compound, theory, remark, ε_s
melt-quenched amorphous 49.3In2O3–37.3HfO2–13.4SiO2 (mol%), r²SCAN, a learned potential made the glass, 16.5